Computed values

Q: What does r²SCAN give for SrCaCuS3 [Cmcm, orthorhombic]?
A: The n(Cu 3d) per atom summed over filled states is 9.6, the barycentre of the filled part of the Cu 3d band referenced to the Fermi energy is -2.47 eV, the n(S 3p) per atom summed over filled states is 5.2 and the barycentre of the filled part of the S 3p band referenced to the Fermi energy is -2.17 eV.

Q: What does r²SCAN give for MoRuP2 [P63/mmc, hexagonal]?
A: The n(Mo 4d) per atom summed over filled states is 5.5, the barycentre of the filled part of the Mo 4d band referenced to the Fermi energy is -3.31 eV, the n(Ru 4d) per atom summed over filled states is 7.4, the barycentre of the filled part of the Ru 4d band referenced to the Fermi energy is -3.06 eV, the n(P 3p) per atom summed over filled states is 3.4 and the barycentre of the filled part of the P 3p band referenced to the Fermi energy is -4.94 eV.

Task: estimate the r2SCAN+rVV10 result for AgNpH2Cl8 [P-1, triclinic].
Answer: n(Ag 4d) per atom summed over filled states 9.8, Ag 4d-band center vs. VBM (occupied states) -2.08 eV, n(Np 6d) per atom summed over filled states 2.4, n(Np 5f) per atom summed over filled states 3.8, Np 5f-band center vs. VBM (occupied states) -1.54 eV and n(H 1s) per atom summed over filled states 0.4

Task: estimate the r2SCAN+rVV10 result for Y7P3 [P63mc, hexagonal].
Answer: n(Y 4d) per atom summed over filled states 2.1, barycentre of the filled part of the Y 4d band referenced to the Fermi energy -1.83 eV, n(P 3p) per atom summed over filled states 3.9 and barycentre of the filled part of the P 3p band referenced to the Fermi energy -3.57 eV